First-principles data

Task: estimate the r2SCAN+rVV10 shifted to the HSE06 gap result for C26H32Cd2N6O12 (P-1).
Answer: direct absorption edge (α = 1 μm⁻¹) 4.68 eV, theoretical onset energy in excess of the band gap E<sub>g</sub> 0.03 eV, direct absorption edge (α = 10 μm⁻¹) 4.72 eV, direct optical absorption coefficient α at λ = 589 nm 0.00 per μm and maximum theoretical PV efficiency for a 0.5-micrometer-thick absorber (direct absorption only) 0.0 %

Q: What does r2SCAN+rVV10 shifted to the HSE06 gap give for C<sub>11</sub>H<sub>8</sub>O<sub>3</sub> (P-1)?
A: The direct absorption edge (α = 1 μm⁻¹) is 3.89 eV, the theoretical onset energy in excess of the band gap E<sub>g</sub> is 0.14 eV, the direct absorption edge (α = 10 μm⁻¹) is 4.06 eV, the direct optical absorption coefficient α at λ = 589 nm is 0.00 per μm and the maximum theoretical PV efficiency for a 0.5-micrometer-thick absorber (direct absorption only) is 0.1 %.

Q: What does r2SCAN+rVV10 shifted to the HSE06 gap give for InOF (Pmmn)?
A: The direct absorption edge (α = 1 μm⁻¹) is 3.44 eV, the theoretical onset energy in excess of the band gap E<sub>g</sub> is 0.31 eV, the direct absorption edge (α = 10 μm⁻¹) is 4.75 eV, the direct optical absorption coefficient α at λ = 589 nm is 0.00 per μm and the maximum theoretical PV efficiency for a 0.5-micrometer-thick absorber (direct absorption only) is 1.3 %.

Task: estimate the r2SCAN+U shifted to the HSE06 gap result for NiGaF<sub>6</sub> (nickel gallium fluoride) (R-3).
Answer: direct absorption edge (α = 1 μm⁻¹) 3.54 eV, theoretical onset energy in excess of the band gap E<sub>g</sub> 0.08 eV, direct absorption edge (α = 10 μm⁻¹) 3.66 eV, direct optical absorption coefficient α at λ = 589 nm 0.00 per μm and maximum theoretical PV efficiency for a 0.5-micrometer-thick absorber (direct absorption only) 1.1 %

Task: estimate the r2SCAN+rVV10 shifted to the HSE06 gap result for C<sub>6</sub>H<sub>4</sub>N<sub>2</sub>S<sub>4</sub> (P2<sub>1</sub>/c).
Answer: direct absorption edge (α = 1 μm⁻¹) 2.87 eV, theoretical onset energy in excess of the band gap E<sub>g</sub> 0.02 eV, direct absorption edge (α = 10 μm⁻¹) 2.94 eV, direct optical absorption coefficient α at λ = 589 nm 0.00 per μm and maximum theoretical PV efficiency for a 0.5-micrometer-thick absorber (direct absorption only) 6.1 %

Q: What does r2SCAN+rVV10 shifted to the HSE06 gap give for C<sub>6</sub>H<sub>16</sub>I<sub>4</sub>N<sub>2</sub>Pb (P2<sub>1</sub>/c)?
A: The direct absorption edge (α = 1 μm⁻¹) is 2.90 eV, the theoretical onset energy in excess of the band gap E<sub>g</sub> is 0.00 eV, the direct absorption edge (α = 10 μm⁻¹) is 3.36 eV, the direct optical absorption coefficient α at λ = 589 nm is 0.00 per μm and the maximum theoretical PV efficiency for a 0.5-micrometer-thick absorber (direct absorption only) is 5.8 %.

Task: estimate the r2SCAN shifted to the HSE06 gap result for Rb2KEuF6 (P21/c).
Answer: direct absorption edge (α = 1 μm⁻¹) 7.29 eV, theoretical onset energy in excess of the band gap E<sub>g</sub> 1.98 eV, direct absorption edge (α = 10 μm⁻¹) 8.34 eV, direct optical absorption coefficient α at λ = 589 nm 0.00 per μm and maximum theoretical PV efficiency for a 0.5-micrometer-thick absorber (direct absorption only) 0.0 %

Task: estimate the r2SCAN+U shifted to the HSE06 gap result for K<sub>2</sub>U<sub>3</sub>WO<sub>12</sub> (potassium uranium tungsten oxide) (P-1).
Answer: direct absorption edge (α = 1 μm⁻¹) 2.88 eV, theoretical onset energy in excess of the band gap E<sub>g</sub> 0.02 eV, direct absorption edge (α = 10 μm⁻¹) 4.50 eV, direct optical absorption coefficient α at λ = 589 nm 0.00 per μm and maximum theoretical PV efficiency for a 0.5-micrometer-thick absorber (direct absorption only) 0.9 %

Task: estimate the r2SCAN shifted to the HSE06 gap with spin–orbit coupling result for LuSbI6 (C2).
Answer: direct absorption edge (α = 1 μm⁻¹) 2.83 eV, theoretical onset energy in excess of the band gap E<sub>g</sub> 0.07 eV, direct absorption edge (α = 10 μm⁻¹) 2.93 eV, direct optical absorption coefficient α at λ = 589 nm 0.00 per μm and maximum theoretical PV efficiency for a 0.5-micrometer-thick absorber (direct absorption only) 6.5 %

Task: estimate the r2SCAN+rVV10 shifted to the HSE06 gap result for C14H16B2FeO4 (C2/m).
Answer: direct absorption edge (α = 1 μm⁻¹) 5.84 eV, theoretical onset energy in excess of the band gap E<sub>g</sub> 1.10 eV, direct absorption edge (α = 10 μm⁻¹) 5.90 eV, direct optical absorption coefficient α at λ = 589 nm 0.00 per μm and maximum theoretical PV efficiency for a 0.5-micrometer-thick absorber (direct absorption only) 0.0 %

Task: estimate the r2SCAN shifted to the HSE06 gap result for GeO<sub>2</sub> (P6<sub>3</sub>22).
Answer: direct absorption edge (α = 1 μm⁻¹) 6.09 eV, theoretical onset energy in excess of the band gap E<sub>g</sub> 0.73 eV, direct absorption edge (α = 10 μm⁻¹) 6.47 eV, direct optical absorption coefficient α at λ = 589 nm 0.00 per μm and maximum theoretical PV efficiency for a 0.5-micrometer-thick absorber (direct absorption only) 0.0 %

Task: estimate the r2SCAN+rVV10 shifted to the HSE06 gap result for C<sub>15</sub>H<sub>15</sub>BrN<sub>4</sub> (P2<sub>1</sub>/m).
Answer: direct absorption edge (α = 1 μm⁻¹) 3.96 eV, theoretical onset energy in excess of the band gap E<sub>g</sub> 0.13 eV, direct absorption edge (α = 10 μm⁻¹) 4.50 eV, direct optical absorption coefficient α at λ = 589 nm 0.00 per μm and maximum theoretical PV efficiency for a 0.5-micrometer-thick absorber (direct absorption only) 0.0 %

Task: estimate the r2SCAN+U shifted to the HSE06 gap result for Na<sub>2</sub>CePuBr<sub>8</sub> (sodium cerium plutonium bromide) (P2/m).
Answer: direct absorption edge (α = 1 μm⁻¹) 4.99 eV, theoretical onset energy in excess of the band gap E<sub>g</sub> 1.52 eV, direct absorption edge (α = 10 μm⁻¹) 5.96 eV, direct optical absorption coefficient α at λ = 589 nm 0.00 per μm and maximum theoretical PV efficiency for a 0.5-micrometer-thick absorber (direct absorption only) 0.0 %

Q: What does r2SCAN+rVV10 shifted to the HSE06 gap give for C9H8AgN5O3S2 (P21)?
A: The direct absorption edge (α = 1 μm⁻¹) is 4.01 eV, the theoretical onset energy in excess of the band gap E<sub>g</sub> is 0.09 eV, the direct absorption edge (α = 10 μm⁻¹) is 4.45 eV, the direct optical absorption coefficient α at λ = 589 nm is 0.00 per μm and the maximum theoretical PV efficiency for a 0.5-micrometer-thick absorber (direct absorption only) is 0.0 %.

Task: estimate the r2SCAN+rVV10 shifted to the HSE06 gap result for Zn<sub>4</sub>(P<sub>2</sub>S<sub>6</sub>)<sub>3</sub> (C2/m).
Answer: direct absorption edge (α = 1 μm⁻¹) 3.17 eV, theoretical onset energy in excess of the band gap E<sub>g</sub> 0.40 eV, direct absorption edge (α = 10 μm⁻¹) 3.97 eV, direct optical absorption coefficient α at λ = 589 nm 0.00 per μm and maximum theoretical PV efficiency for a 0.5-micrometer-thick absorber (direct absorption only) 3.0 %

Task: estimate the r2SCAN+rVV10 shifted to the HSE06 gap result for Ni(SCN)<sub>2</sub> (C2/m).
Answer: direct absorption edge (α = 1 μm⁻¹) 3.20 eV, theoretical onset energy in excess of the band gap E<sub>g</sub> 0.25 eV, direct absorption edge (α = 10 μm⁻¹) 3.53 eV, direct optical absorption coefficient α at λ = 589 nm 0.00 per μm and maximum theoretical PV efficiency for a 0.5-micrometer-thick absorber (direct absorption only) 2.5 %

Q: What does r2SCAN+U shifted to the HSE06 gap give for Fr<sub>2</sub>KMn<sub>2</sub>F<sub>7</sub> (francium potassium manganese fluoride) (I4/mmm)?
A: The direct absorption edge (α = 1 μm⁻¹) is 6.31 eV, the theoretical onset energy in excess of the band gap E<sub>g</sub> is 1.62 eV, the direct absorption edge (α = 10 μm⁻¹) is 7.50 eV, the direct optical absorption coefficient α at λ = 589 nm is 0.00 per μm and the maximum theoretical PV efficiency for a 0.5-micrometer-thick absorber (direct absorption only) is 0.0 %.

Q: What does r2SCAN+rVV10 shifted to the HSE06 gap give for C12H9BrClN3O4 (P-1)?
A: The direct absorption edge (α = 1 μm⁻¹) is 2.94 eV, the theoretical onset energy in excess of the band gap E<sub>g</sub> is 0.02 eV, the direct absorption edge (α = 10 μm⁻¹) is 3.40 eV, the direct optical absorption coefficient α at λ = 589 nm is 0.00 per μm and the maximum theoretical PV efficiency for a 0.5-micrometer-thick absorber (direct absorption only) is 3.0 %.

Task: estimate the r2SCAN shifted to the HSE06 gap result for K<sub>7</sub>(P<sub>6</sub>O<sub>18</sub>)(NO<sub>3</sub>)·H<sub>2</sub>O (P1).
Answer: direct absorption edge (α = 1 μm⁻¹) 6.38 eV, theoretical onset energy in excess of the band gap E<sub>g</sub> 0.56 eV, direct absorption edge (α = 10 μm⁻¹) 7.07 eV, direct optical absorption coefficient α at λ = 589 nm 0.00 per μm and maximum theoretical PV efficiency for a 0.5-micrometer-thick absorber (direct absorption only) 0.0 %

Q: What does r2SCAN shifted to the HSE06 gap give for Sr<sub>2</sub>ZrO<sub>4</sub> (strontium zirconium oxide) (Pbam)?
A: The direct absorption edge (α = 1 μm⁻¹) is 5.44 eV, the theoretical onset energy in excess of the band gap E<sub>g</sub> is 0.33 eV, the direct absorption edge (α = 10 μm⁻¹) is 6.07 eV, the direct optical absorption coefficient α at λ = 589 nm is 0.00 per μm and the maximum theoretical PV efficiency for a 0.5-micrometer-thick absorber (direct absorption only) is 0.0 %.

Task: estimate the r2SCAN shifted to the HSE06 gap result for SiO<sub>2</sub> (C2/m).
Answer: direct absorption edge (α = 1 μm⁻¹) 9.09 eV, theoretical onset energy in excess of the band gap E<sub>g</sub> 1.79 eV, direct absorption edge (α = 10 μm⁻¹) 9.48 eV, direct optical absorption coefficient α at λ = 589 nm 0.00 per μm and maximum theoretical PV efficiency for a 0.5-micrometer-thick absorber (direct absorption only) 0.0 %

Q: What does r2SCAN+U shifted to the HSE06 gap give for yavapaiite (KFe(SO<sub>4</sub>)<sub>2</sub>)?
A: The direct absorption edge (α = 1 μm⁻¹) is 3.79 eV, the theoretical onset energy in excess of the band gap E<sub>g</sub> is 0.12 eV, the direct absorption edge (α = 10 μm⁻¹) is 3.93 eV, the direct optical absorption coefficient α at λ = 589 nm is 0.00 per μm and the maximum theoretical PV efficiency for a 0.5-micrometer-thick absorber (direct absorption only) is 0.4 %.

Q: What does r2SCAN+U shifted to the HSE06 gap give for Na<sub>2</sub>NiF<sub>5</sub> (sodium nickel fluoride) (C2/c)?
A: The direct absorption edge (α = 1 μm⁻¹) is 4.41 eV, the theoretical onset energy in excess of the band gap E<sub>g</sub> is 0.66 eV, the direct absorption edge (α = 10 μm⁻¹) is 5.27 eV, the direct optical absorption coefficient α at λ = 589 nm is 0.00 per μm and the maximum theoretical PV efficiency for a 0.5-micrometer-thick absorber (direct absorption only) is 0.1 %.

Task: estimate the r2SCAN+rVV10 shifted to the HSE06 gap result for TlScSnCl6 (P312).
Answer: direct absorption edge (α = 1 μm⁻¹) 4.15 eV, theoretical onset energy in excess of the band gap E<sub>g</sub> 0.14 eV, direct absorption edge (α = 10 μm⁻¹) 4.15 eV, direct optical absorption coefficient α at λ = 589 nm 0.00 per μm and maximum theoretical PV efficiency for a 0.5-micrometer-thick absorber (direct absorption only) 0.0 %